When Bi11Pd6Tl (space group Cm, #8) is calculated with DFT-r2SCAN, the computed band gap is 0.00 eV.